Calculated properties

Sc5AlN6 in P-3m1, No. 164 by PBEsol => V/N 10.7 Å^3/atom
Mg2Zn2STe3 in Pmm2, No. 25 by r2SCAN+D4+SOC => me* 0.20 m0